| Crystal | Symmetry | Case | Method | Remark | ²⁷Al isotropic hyperfine coupling constant [MHz] | Axial part b of the aluminum-27 hyperfine interaction (A∥ = A<sub>iso</sub> + 2b) [MHz] |
|---|---|---|---|---|---|---|
| wurtzite AlN | P6<sub>3</sub>mc | aluminum-site vacancy paired with a magnesium-on-aluminum substitution, charge -1, spin 3/2, about Cs symmetry, nucleus: Al with 4 N at 1.83 to 1.90 Å, 3.88 Å from the atom with the most spin, mean of 2 alike | PBEsol on HSE06 geometries | the isotropic part lacks core polarization | -6.21 | 0.34 |